trigonal C₃Nb₃SiV (P3m1) by r²SCAN -> computed VBM–CBM gap 0.00 eV